formula; symmetry; case; functional; remark; result
Bi3SbTe6; -; neutral Te vacancy (site 1 of 6) in a sheet, 20-atom cell, from the pure elements; PBEsol+D3(BJ); doubtful: it includes the strain energy of another functional's geometry; defect formation enthalpy ΔHf 1.4 eV
TaMo; No. 65; (100) slab, 8.0 Å thick film; DFT-r2SCAN; -; electronic DOS in a window of about ±0.2 eV centered on the Fermi energy 1.044 states/eV per atom
Mg₃H₂Cl₄; No. 139; -; MACE-MPA-0 (machine-learned potential); -; volume per atom 22 Å^3/atom
CoCu; No. 166; -; SevenNet-0 (machine-learned potential); -; volume per atom 11 Å^3/atom